Calculated properties

- ScInN₂ (Imma): GGA-PBE B0 178 GPa
- BAlAsSb (R3m): GGA-PBEsol V/N 20.6 Å³/atom